Computed values

orthorhombic LaCrO3, AFM stacking of FM (110) layers
functional: PBE
net magnetic moment μ: 0.00 μ_B/atom